Simulation summary

Within hybrid DFT (HSE06), neutral interstitial O in CaIrCoSi2 in I-4m2 (cell size N_atoms = 25) is found to have a density of states within about 0.4 eV of the Fermi level of 0.250 states/eV per atom.
Within TM, a neutral Ag-on-Cd antisite in CeAgCd2 in Fm-3m (supercell size: 32 atoms, reference: pure elements) (remark: doubtful: it includes the strain energy of another functional's geometry) is found to have a defect formation energy of 0.35 eV.
ordered Zr0.75Ti0.25N (100) in I4/mmm (11.2 Å thick) was studied in DFT (r2SCAN), where its surface energy equals 1.51 J/m2.
Within AM05, a (11-20) slab of copper chromium disulfide (CuCrS2) in R3m (3.5 Å thick) is found to have a work function of 4.74 eV.
The (11-20) surface of BaPtZn in P63/mmc (4.4 Å film) was studied in hybrid DFT (HSE06), where its theoretical band gap equals 0.00 eV.
The (010) surface of GaAlAsSb in Pmm2 (10.5 Å film) was studied in DFT (LDA), where its ionization energy equals 4.92 eV.
Within DFT (PBEsol), a Fe-for-Co substitution in Co2Pt3 in I4/mmm (sublattice concentration 1/10) is found to have a lattice constant a of 2.688 Å, a lattice constant c of 18.59 Å, a mean distance from the doped site to its 12 nearest neighbours of 2.646 Å and a change in volume per atom of 0.304 %.
Within DFT (r2SCAN), a Cl-for-S substitution (site 4 of 7) in HgZn7S7Te in Pm (14.3% Cl-doped) is found to have a mean distance from the doped site to its 4 nearest neighbours of 2.829 Å and a change in volume per atom of 8.142 %.